GaAs grown in a hydrogen ambient (10^−3.5 bar, 550 °C, anion share 0.5) with Zn at a doping level of 10^18.75 cm⁻³ and given a post-growth anneal at 350 °C by VASP (PBEsol with hybrid band edges) → log₁₀ of the hole density in cm⁻³ 18.75, log10 of the compensating charge concentration in cm⁻³ 14.41, μ − μ_sat -0.184 eV
4H-SiC:Al ([Al] = 10^20 cm⁻³, growth temperature 1500 °C, anion share 1) by VASP (PBEsol with hybrid band edges) → log₁₀ of the hole density in cm⁻³ 17.29, log10 of the compensating charge concentration in cm⁻³ 18.07, μ − μ_sat 0.426 eV
GaAs with 25% GaP, doped with 10^17 cm⁻³ Zn, grown at 500 °C with anion share 0.7 and 10^−1 bar of hydrogen, annealed at 475 °C by our DFT code (r²SCAN) → log₁₀ of the hole density in cm⁻³ 16.98, μ − μ_sat -0.950 eV
CuInSe2, doped with 10^18.5 cm⁻³ Cd, grown at 550 °C with anion share 1 and copper share 1 by VASP (PBEsol) → log₁₀ of the hole density in cm⁻³ 20.83, thermal ionisation energy of the acceptor 0.0386 eV, μ − μ_sat -0.507 eV
GaAs, doped with 10^18.5 cm⁻³ Zn, grown at 900 °C with anion share 0.7 by our DFT code (r²SCAN) → log₁₀ of the hole density in cm⁻³ 18.50, μ − μ_sat -1.16 eV
sodium-doped SnSe with a dopant concentration of 10^19.6 cm⁻³, grown at 500 °C and anion share 1 by VASP (PBEsol with hybrid band edges) → log₁₀ of the hole density in cm⁻³ 19.61, log₁₀ solid solubility (cm⁻³) 20.05, μ − μ_sat -0.161 eV
CuBr grown at 350 °C with anion share 0.7, incorporating 30% CuI and 10^16 lithium atoms per cm³ by VASP (PBEsol with hybrid band edges) → log₁₀ of the hole density in cm⁻³ 17.22, thermal ionisation energy of the acceptor 0.212 eV, log10 of the compensating charge concentration in cm⁻³ 19.14, μ − μ_sat -0.727 eV
niobium-doped WS2 with a dopant concentration of 10^17.4 cm⁻³, grown at 650 °C and anion share 0.3 by VASP (PBEsol with hybrid band edges) → log₁₀ of the hole density in cm⁻³ 16.57, log₁₀ solid solubility (cm⁻³) 19.88, μ − μ_sat -0.763 eV
sodium-doped SnS with a dopant concentration of 10^18.35 cm⁻³, grown at 380 °C and anion share 1 by our DFT code (r²SCAN) → log₁₀ of the hole density in cm⁻³ 19.73, thermal ionisation energy of the acceptor 0.00141 eV, log₁₀ solid solubility (cm⁻³) 20.27, μ − μ_sat -0.368 eV
InAs, doped with 10^19.38 cm⁻³ Zn, grown at 900 °C with anion share 0.58 and 10^−1 bar of hydrogen, annealed at 450 °C by VASP (PBEsol) → log₁₀ of the hole density in cm⁻³ 19.38, log10 of the compensating charge concentration in cm⁻³ 16.19, log₁₀ solid solubility (cm⁻³) 21.09, μ − μ_sat -0.676 eV
lithium-doped CdTe with a dopant concentration of 10^17.75 cm⁻³, grown at 1000 °C and anion share 0.2 by our DFT code (r²SCAN) → log₁₀ of the hole density in cm⁻³ 17.83, log₁₀ solid solubility (cm⁻³) 21.39, μ − μ_sat -0.883 eV
375 °C-annealed GaP with a GaAs content of 20% and magnesium doping of 10^19.2 cm⁻³ (growth conditions: 1000 °C, anion share 0, 10^−1.5 bar hydrogen) by VASP (PBEsol with hybrid band edges) → log₁₀ of the hole density in cm⁻³ 18.45, log10 of the compensating charge concentration in cm⁻³ 18.76, log₁₀ solid solubility (cm⁻³) 18.30, μ − μ_sat 0.224 eV
beryllium-doped GaAs with a dopant concentration of 10^18.5 cm⁻³, grown at 900 °C and anion share 0.79 by VASP (PBEsol with hybrid band edges) → log₁₀ of the hole density in cm⁻³ 18.49, thermal ionisation energy of the acceptor 0.0202 eV, log₁₀ solid solubility (cm⁻³) 20.25
CuI grown at 350 °C with anion share 0.66, incorporating 13% CuBr and 10^15 lithium atoms per cm³ by HSE (33% exact exchange) defect energies with mass action → log₁₀ of the hole density in cm⁻³ 19.53
hexagonal 4H-SiC grown at T = 2200 °C (anion share 0.9) and doped to 10^20.4 cm⁻³ with aluminum and to 10^19.8 cm⁻³ with germanium by HSE06 defect energies in mass action → log₁₀ of the hole density in cm⁻³ 19.55, μ − μ_sat 0.112 eV
Si:Ga (N_Ga = 10^18 cm⁻³, T_growth = 900 °C) by VASP (PBEsol with hybrid band edges) → log₁₀ of the hole density in cm⁻³ 17.89
phosphorus-doped ZnTe with a dopant concentration of 10^17.5 cm⁻³, grown at 500 °C and anion share 0.6 by VASP (PBEsol with hybrid band edges) → log₁₀ of the hole density in cm⁻³ 17.42, thermal ionisation energy of the acceptor 0.0447 eV, log10 of the compensating charge concentration in cm⁻³ 12.05, μ − μ_sat 0.0484 eV
400 °C-annealed InAs with a GaAs content of 47% and zinc doping of 10^16.1 cm⁻³ (growth conditions: 500 °C, anion share 0.2, 10^−1 bar hydrogen) by our DFT code (r²SCAN) → log₁₀ of the hole density in cm⁻³ 16.29, log₁₀ solid solubility (cm⁻³) 19.55, μ − μ_sat -0.723 eV
CuI doped with zinc (10^15 cm⁻³) and silver (10^18.4 cm⁻³) and annealed at 200 °C following growth at 275 °C in 10^−3 bar of hydrogen with anion share 1 by VASP (PBEsol with hybrid band edges) (remark: hydrogen from H2 or its compound with the anion, whichever gives it the lower chemical potential) → log₁₀ of the hole density in cm⁻³ 19.27, log10 of the compensating charge concentration in cm⁻³ 17.12
germanium alloyed with 39% silicon and grown at 900 °C with 10^19.9 gallium atoms per cubic centimeter by HSE (25% exact exchange in Si, 33% in Ge) defect energies in mass action → log₁₀ of the hole density in cm⁻³ 19.90, log₁₀ solid solubility (cm⁻³) 20.42, μ − μ_sat -0.286 eV
GaSb, doped with 10^20.22 cm⁻³ Zn, grown at 400 °C with anion share 0.67 by VASP (PBEsol with hybrid band edges) → log₁₀ of the hole density in cm⁻³ 20.22, thermal ionisation energy of the acceptor 0.0107 eV, log10 of the compensating charge concentration in cm⁻³ 16, μ − μ_sat 0.0835 eV
solid solution of 25% GaSe in GaS, doped to 10^16.6 cm⁻³ with Zn and to 10^16 cm⁻³ with O (growth at 575 °C, anion share 1) by our DFT code (r²SCAN) → log₁₀ of the hole density in cm⁻³ 15.10, log10 of the compensating charge concentration in cm⁻³ 12.22, μ − μ_sat 0.114 eV
Si:B (N_B = 10^17.9 cm⁻³, T_growth = 1200 °C) by our DFT code (r²SCAN) → log₁₀ of the hole density in cm⁻³ 17.85, thermal ionisation energy of the acceptor 0.0274 eV, log₁₀ solid solubility (cm⁻³) 20.15, μ − μ_sat -0.829 eV
GaSe grown at 900 °C with anion share 1, incorporating 30% GaS and 10^16.55 beryllium atoms per cm³ by our DFT code (r²SCAN) → log₁₀ of the hole density in cm⁻³ 15.43, log10 of the compensating charge concentration in cm⁻³ 14.31, log₁₀ solid solubility (cm⁻³) 18.04, μ − μ_sat -0.410 eV